DFT results

tetragonal molybdenum(IV) oxide, +0.75% equibiaxial strain in (110); HSE06 hybrid DFT; theoretical E$_{g}$: 0.00 eV